Task: estimate the r2SCAN+rVV10 result for CoBiSb2 (cobalt bismuth antimonide) (Immm).
Answer: bulk modulus K 90 GPa

Task: estimate the r2SCAN+rVV10 result for ZnCu2GeTe3S (Cm).
Answer: bulk modulus K 63 GPa

Task: estimate the r²SCAN result for TaHfCN (P-3m1).
Answer: bulk modulus K 289 GPa

Task: estimate the r²SCAN result for CsIO3 (I4cm).
Answer: bulk modulus K 23 GPa

Q: What does r²SCAN give for AlNbO3 (aluminum niobium oxide) (P-1)?
A: The bulk modulus K is 176 GPa.

Q: What does r²SCAN give for NdCrOS2 (C2/m)?
A: The bulk modulus K is 116 GPa.

Q: What does r²SCAN give for Rb2Si4O9 (P-1)?
A: The bulk modulus K is 26 GPa.

Task: estimate the r²SCAN result for Na2BaW2O8 (sodium barium tungsten oxide) (R-3).
Answer: bulk modulus K 46 GPa

Q: What does r²SCAN give for Ca3InTe4 (calcium indium telluride) (Pm-3m)?
A: The bulk modulus K is 41 GPa.

Task: estimate the r²SCAN result for GaNb4N3 (gallium niobium nitride) (P63/mmc).
Answer: bulk modulus K 247 GPa

Task: estimate the r²SCAN result for Ra2SiO4 (P-3m1).
Answer: bulk modulus K 61 GPa

Task: estimate the r2SCAN+rVV10 result for Mg2CuAgSb2 (I-4c2).
Answer: bulk modulus K 70 GPa

Q: What does r²SCAN give for ordered ZnSn0.5Si0.5P2 (I-4)?
A: The bulk modulus K is 82 GPa.

Q: What does r2SCAN+U give for Lu2MoO6 (lutetium molybdenum oxide) (P321)?
A: The bulk modulus K is 128 GPa.

Q: What does r²SCAN give for CuGaS2 (copper gallium sulfide) (Pna21)?
A: The bulk modulus K is 85 GPa.
In experiments on CuGaS2 (chalcopyrite, I-42d), the bulk modulus is 94 GPa.

Q: What does r²SCAN give for 3C-SiC?
A: The bulk modulus K is 227 GPa.
Measurements on it find a bulk modulus of 224 GPa (β (cubic)).

Q: What does r2SCAN+U give for ZnCoAl4O8 (zinc cobalt aluminum oxide) (F-43m)?
A: The bulk modulus K is 212 GPa.

Task: estimate the r²SCAN result for LaIr3B2 (lanthanum iridium boride) (P6/mmm).
Answer: bulk modulus K 246 GPa

Task: estimate the r²SCAN result for Li2NiSi (lithium nickel silicide) (F-43m).
Answer: bulk modulus K 90 GPa

Task: estimate the r2SCAN+rVV10 result for VS (vanadium sulfide) (Cmcm).
Answer: bulk modulus K 101 GPa

Q: What does r²SCAN give for Ni3PtZn4 (P4/mmm)?
A: The bulk modulus K is 177 GPa.

Q: What does r2SCAN+rVV10 give for Os2O3Br4 (Pmmm)?
A: The bulk modulus K is 63 GPa.

Q: What does r2SCAN+rVV10 give for Dy9S8F11 (Imm2)?
A: The bulk modulus K is 121 GPa.

Q: What does r²SCAN give for Zr2CN (P4/mmm)?
A: The bulk modulus K is 249 GPa.